ωB97M-V//ωB97X-D3(BJ) predicts that the gas-phase dissociation SiF3(OMe)⁺ → SiF2(OMe) + F⁺ (remark: not checked against measurements) has a ΔE_diss(0 K) of 13.34 eV.
ωB97M-V//ωB97X-D3(BJ) predicts that gas-phase CO elimination from RuF2(CO)⁻ yielding RuF2⁻ (remark: not checked against measurements) has a ΔE_diss(0 K) of 1.59 eV.